DFT results

amorphous In-Ga-Zn oxide (In:Ga:Zn = 1:2:1), Zn atom (neighbours O at 1.89, 1.92, 1.99 and 2.15 Å; nearest metal In at 2.92 Å; 4.43 Å from the defect) at interstitial H (charge 0; as H on metal; nearest metals Zn at 1.7 Å, Ga at 2.5 Å, Ga at 2.8 Å, Ga at 2.9 Å and In at 2.9 Å) | LAK on r2SCAN geometries (remark: a learned potential made the glass; this form is never the stable one in HSE06) | spin-up minus spin-down s-electron count in the atomic PAW sphere -0.001 electrons | p spin population ρ_p inside the atom's PAW sphere 0.001 electrons | d-projected spin population within the atomic PAW sphere 0.006 electrons
elementary step Ir(CH2CHCH2)2* → Ir(CH2CHCH2)(CH2CCH2)* + H* on the Si-terminated (011) surface of IrSi (axes b < a < c) | harmonic transition-state theory on optB88-vdW//rev-vdW-DF2 (remark: the same calculation in rev-vdW-DF2 missed its lab check on barriers) | log10(k_f/s⁻¹) at 200 °C 3.7 | log10(k_f/s⁻¹) at 300 °C 5.4 | log10(k_f/s⁻¹) at 400 °C 6.6 | 300 °C reverse rate constant per site at unit coverages, log10(k/s⁻¹) 2.7
interstitial H in amorphous In-Ga oxide (In:Ga = 1:5) | r2SCAN meta-GGA (remark: a learned potential made the glass; not checked against measurements; the RPA puts such levels lower in energy) | RMS deviation of the transition level E(+1/-1) from its site average (only the hydride considered at q = -1) 0.20 eV
amorphous indium gallium zinc oxide with an atomic ratio of In:Ga:Zn = 2:2:1, Ga atom (bonded to 5 O; 2.65 Å from the defect) at interstitial H (charge +1; as a hydroxyl; nearest metals Ga at 2.2 Å, Ga at 2.5 Å, Ga at 2.7 Å, In at 2.8 Å and Ga at 3.3 Å) | HSE06 on r2SCAN geometries (remark: such values missed their lab check; a learned potential made the glass) | C_Q(⁷¹Ga) -9.0 MHz
(110) surface of CuI, vacancy left by removing a top Cu atom (originally bonded to 3 I) and 1 I, surface area of 1.52 nm² per cell | r2SCAN+rVV10 (remark: not checked against measurements; includes a rearrangement of the surface; the vacancy's form may be peculiar to r2SCAN+rVV10) | change in energy once the other metal atoms can change sites -1.11 eV
GaAs in F-43m, No. 216, Mn substituting for Ga at an extrinsic stacking fault (ESF) on (111), charge state -1, relative to its bulk site on the lower-energy side of the polar fault | r2SCAN (VASP) (remark: not checked against measurements; uncertain by about 0.005 eV from the potential step across the fault) | relative energy of the site in a cubic-stacked layer 1.2 Å from the fault centre towards the anion-terminated face 0.000 eV | relative energy of the site with local hexagonal stacking 2.0 Å from the fault midplane on the cation-face side -0.016 eV | site energy at 4.5 Å from the fault center toward the anion face (hexagonal stacking) -0.021 eV | E_seg (cubic stacking, 5.3 Å from the fault midplane toward the cation face) 0.001 eV | E_seg (cubic stacking, 8.6 Å from the fault midplane toward the cation face) 0.004 eV
N(CH3)2 adsorbed on Si-terminated Mo3Si(110) | rev-vdW-DF2 | Bader charge on the adsorbate (net) -0.69 e | adsorption-induced work function change at a coverage of one adsorbate per 1.35 nm² -0.45 eV | highest harmonic vibrational frequency of the adsorbate 3018 cm^-1
N_O defect in amorphous InGaZnO4 with a low mass density of 4.75 g cm⁻³, relative to half a molecule each of N2 and O2, electron chemical potential at the CBM, O site originally bonded to In at 2.11, 2.14 and 2.26 Å | DD-PBE0 (remark: a learned potential made the glass; not checked against measurements, and a related check on crystals missed; a single hole may be bound too weakly; one site in one model) | defect formation energy E^f[X^q] for q = 0 4.50 eV
bare Co(0001) slab, reaction [C6H5N]H* + MoO2Cl2 → [C6H5N]MoO2Cl* + HCl at a full inhibitor layer of aniline (bound by aniline → C6H6N* + ½ H2; 2.0 per nm²), A = 1.47 nm² per cell | r2SCAN+rVV10 (remark: not checked against measurements; from a constrained structure, not a true saddle) | apparent barrier (transition state vs. separated reactants) -0.89 eV | activation barrier relative to the adsorbed state 1.04 eV
Pca2_1 HfO2 (011) slab in vacuum (4 cation layers), P along c, adsorption of 1 OH⁻ on the P+ surface and 1 H⁺ on the P− surface per 37 Å² | r2SCAN+rVV10 (remark: not checked against measurements; sensitive to the arrangement of H) | vacuum level difference between the polar faces (positive minus negative) 1.16 eV | ionisation energy change ΔIE from the bare film (bulk band-edge reference, two-face average) 0.15 eV
Si0.5Ge0.5(100)-(2×1), one H per dimer atom, with 6.5 H per nm² then replaced by F, removal of one surface atom as GeF4(g), surface area of 1.23 nm² per cell | rev-vdW-DF2//r2SCAN+rVV10 (remark: not checked against measurements; a rebuilt layer, which a real surface needn't reach; an upper bound; one random arrangement of the alloy) | E_removal (easiest site found, any ligands from the surface) 5.68 eV
C2H2 on clean anatase TiO2(101), molecular adsorption, coverage 0.86 nm⁻² | r2SCAN+rVV10 | ΔE_ads (negative means binding) -0.59 eV
Y-doped antipolar orthorhombic Pbca ZrO2 with 18.8% Y on the cation sites and 4.69% charge-compensating O vacancies on the O sites, σ = 0, single SQS configuration, Zr26Y6O61 | DFT (PBEsol) (remark: not checked against measurements; the polar phase is strongly distorted; a more distorted form of the stress-free polar phase is lower; the antipolar phase is strongly distorted; a more distorted form of the stress-free antipolar phase is lower) | ΔE relative to the polar Pca2_1 phase -8.0 meV per formula unit
the aqueous oxidation of the Ge-Si bond of Ge(OSiH3)3-SiH3 (a cluster model of SiGe under its native oxide) by peracetic acid, 3 further explicit waters, etchant at 1 mol/L, multistep oxidation | ωB97M-V/SMD//B3LYP-D4 (remark: this method missed its lab check; ωB97M-V's barriers for Ge and SiGe are far above those from measured etch rates) | gas-phase electronic contribution to ΔG‡ at 25 °C 52.5 kJ/mol | solvation part of ΔG_act (continuum model, T = 25 °C) 7.9 kJ/mol | zero-point component ΔE_ZPE of the Gibbs activation energy at 25 °C -4.5 kJ/mol | thermal enthalpy part of the Gibbs energy barrier at 25 °C 0.3 kJ/mol | −TΔS‡ at 25 °C 0.0 kJ/mol
reaction TiF4* + SiH3* → TiF3* + SiH3F* on Si-terminated C49-TiSi2(021) (axes a < c < b) | harmonic transition-state theory on rev-vdW-DF2 (remark: this method missed its lab check on barriers; only an estimate, as no saddle converged; further bonds break past the saddle) | log10 of the forward rate constant in s⁻¹ at 200 °C, per site at unit coverages 5.3 | log10 of the forward rate constant in s⁻¹ at 300 °C, per site at unit coverages 6.3 | log10 of the forward rate constant in s⁻¹ at 400 °C, per site at unit coverages 7.0
amorphous indium gallium zinc oxide with an atomic ratio of In:Ga:Zn = 4:2:3, In atom (bonded to 6 O; 3.86 Å from the defect) at an O vacancy holding one H (charge +1; as H on metal; the missing O was bonded to 1 In, 1 Ga and 2 Zn; nearest metals Zn at 1.8 Å, Zn at 2.1 Å, In at 2.5 Å, Ga at 2.9 Å and Zn at 3.4 Å) | LAK on r2SCAN geometries (remark: such values missed their lab check, which had only other elements; a learned potential made the glass) | ¹¹⁵In NQCC (C_Q) -187 MHz
Ir(111) (clean surface), surface Ir atom (bonded to 9 Ir, and to N of the adsorbate; 0.3 Å above the adsorbate-free surface's top heavy atom) beside reacted NF3 (split into FN (on Ir) and 2 × F (on Ir)), 0.98 nm⁻² coverage | r2SCAN ΔSCF on r2SCAN+rVV10 geometries (remark: its lab check passed, but had no case like this; other products may be lower) | BE(Ir 4f7/2) relative to the Fermi edge with single-line experimental calibration 61.27 eV | E_B(Ir 4f7/2) − E_B(substrate Ir 4f7/2) 0.46 eV | Ir 4f7/2 XPS shift due to initial-state effects, measured from the substrate's own peak 0.16 eV | core-hole screening contribution to the Ir 4f7/2 BE shift relative to the substrate signal 0.30 eV
WC in P-6m2, randomly placed Si atoms on W sites, 2.9 per 100 lattice sites, or 6% of the W sites | DFT (PBEsol) | minimum interatomic distance r_min for Si-Si pairs 4.07 angstrom | smallest separation between any silicon atom and its nearest tungsten neighbour 2.66 angstrom | smallest separation between any silicon atom and its nearest carbon neighbour 2.03 angstrom | minimum interatomic distance r_min for W-W pairs 2.80 angstrom | smallest separation between any tungsten atom and its nearest carbon neighbour 2.09 angstrom | minimum interatomic distance r_min for C-C pairs 2.66 angstrom
antipolar orthorhombic (Pbca) Hf0.25Zr0.75O2 with uncompensated vacancies on 4.69% of the O sites, stress-free, one quasi-random Zr24Hf8O61 cell | HSE06 on r2SCAN+rVV10 geometries (remark: not checked against measurements) | ΔE relative to the polar Pca2_1 phase -12.9 meV per formula unit
reaction 2 AlH3(N(CH3)3)(g) + MoO2F2(g) → Mo(s) + 2 AlF(g) + 4/3 N(CH3)3(g) + 2 CO(g) + 6 H2(g) + 1/3 N2(g) | rev-vdW-DF2 (remark: this method missed its lab check, putting depositions too far uphill) | E_elec(products) − E_elec(reactants) 4.89 eV | ΔG at 200 °C with each gas at 1 bar -1.51 eV | ΔG at 300 °C with each gas at 1 bar -2.65 eV | ΔG at 400 °C with each gas at 1 bar -3.80 eV
surface reaction SiFCH3_ads → CH3_ads + SiF_ads at the Co/Si-terminated (100) surface of CoSi | rev-vdW-DF2 | d_TS(C-Si), breaking bond 2.58 angstrom | magnitude of the imaginary vibrational wavenumber at the saddle point, slab kept rigid 75 cm^-1 | Bader charge on the adsorbate in the transition state (net) 0.04 e | zero-point energy correction to the forward activation energy -0.01 eV
otherwise adsorbate-free InP(001) in the 2×4 mixed-dimer structure, reaction AsH2C(CH3)3(g) + CH3* → AsHC(CH3)3* + CH4(g) (exchange with a surface group; the molecule's H atom bonds to the surface group's C atom, and the rest of the molecule stays on the surface) at a surface In atom, adjacent P-H group, surface supercell of 2.77 nm² | r2SCAN+rVV10 | zero-point energy correction to the activation energy from the adsorbed state -0.09 eV | ΔZPE of the transition state relative to the separated reactants -0.08 eV | zero-point vibrational energy (ZPVE) correction to the adsorption energy of the reactant before it reacts 0.01 eV | change in the reaction energy on including ZPE, for separated reactants going to separated products 0.04 eV
clean InP(110), reaction N (adatom) + P (top layer) → N (top layer) + P (adatom) (an adatom's exchange into the top layer), 1.47 nm² cell | r2SCAN+rVV10 (remark: its electronic state is in doubt) | zero-point correction to the activation barrier (from an intermediate) -0.04 eV
the reaction TiHF* → TiH* + F* on N/Ti-terminated TiN(100) | rev-vdW-DF2 (remark: this method puts whole depositions too far uphill) | reaction energy E_rxn, non-interacting separate adsorbates 1.48 eV
RhAl in Pm-3m, free-standing 3.13 nm thick (100) film, 21 atomic layers, both faces Al-terminated, 300 K, current along [010] | PBEsol on rescaled r2SCAN geometries (remark: not checked against measurements) | ballistic conductance per width G/W at -0.2 eV relative to the Fermi level 18.0 G₀/nm | ballistic conductance per width G/W at -0.1 eV relative to the Fermi level 20.6 G₀/nm | ballistic conductance per width G/W at +0.1 eV relative to the Fermi level 24.6 G₀/nm | ballistic conductance per width G/W at +0.2 eV relative to the Fermi level 27.5 G₀/nm
Nb + Mo system (two neutral atoms in free space), lowest electronic state identified | scalar-relativistic r2SCAN | energy gap between the two lowest electronic configurations found at 0.3 Å 0.73 eV | energy gap between the two lowest electronic configurations found at 0.4 Å 0.75 eV | energy gap between the two lowest electronic configurations found at 0.45 Å 0.04 eV | energy gap between the two lowest electronic configurations found at 0.5 Å 0.63 eV | energy gap between the two lowest electronic configurations found at 0.6 Å 0.54 eV | energy gap between the two lowest electronic configurations found at 0.7 Å 0.49 eV
amorphous indium gallium zinc oxide with an atomic ratio of In:Ga:Zn = 3:2:1, O atom (bonded to 2 Ga and 1 Zn; 2.47 Å from the defect) at interstitial H (charge -1; as H on metal; nearest metals Ga at 1.8 Å, In at 2.0 Å, Zn at 2.4 Å, In at 2.5 Å and Ga at 2.8 Å) | HSE06 on r2SCAN geometries (remark: such values missed their lab check; a learned potential made the glass; usually not the lowest form at this charge; includes a lasting rearrangement of the glass; the sign means little, as η is near 1) | nuclear quadrupole coupling constant C_Q of ¹⁷O -3.88 MHz
zinc-blende-type Al0.83Sc0.17N alloyed with In at a cation fraction of 2.08%, σ = 0, single SQS configuration, Al39Sc8InN48 | r2SCAN+rVV10 (remark: not checked against measurements) | energy relative to the wurtzite phase 70.5 meV per formula unit
Ni + Sn system (two neutral atoms in free space), lowest-energy state found, with respect to the isolated atoms | scalar-relativistic LDA (remark: not checked against measurements) | interaction energy ΔE_int at 0.7 Å 638.2 eV | interaction energy ΔE_int at 0.8 Å 389.3 eV | interaction energy ΔE_int at 0.9 Å 244.0 eV | interaction energy ΔE_int at 1 Å 153.2 eV | interaction energy ΔE_int at 1.1 Å 94.69 eV | interaction energy ΔE_int at 1.2 Å 58.07 eV
metathesis reaction Si(OCH3)4 + Al(CH3)3 → Si(CH3)(OCH3)3 + Al(CH3O)(CH3)2 in the gas phase | PBE0-D3(BJ)//ωB97X-D3(BJ) (remark: not checked against measurements) | enthalpy of the singlet transition state relative to the separated reactants at 298 K 18.7 kJ/mol
monoclinic HfO2(010) between W(110) electrodes with 5.6 more O per nm², Hf atom (bonded to 6 O at 1.98 to 2.38 Å; 3.5 Å from the defect's centre; 3.0 Å into the monoclinic HfO2(010) from the electrode's outer plane) at Cl on O's site (2.1 Å into the monoclinic HfO2(010) from the electrode's outer plane) in a stack | r2SCAN meta-GGA (remark: one small model of the interface; includes a wider rearrangement of the stack; atoms move off their sites) | ground-state Bader charge of Hf 2.65 e | core-hole-induced increase in on-site electron occupation for bands within about 1 eV of E_F 0.64
SO2Cl + Cl⁺ dissociation channel of isolated SO2Cl2⁺ | ωB97M-V//ωB97X-D3(BJ) (remark: not checked against measurements) | ΔE_diss(0 K) 3.73 eV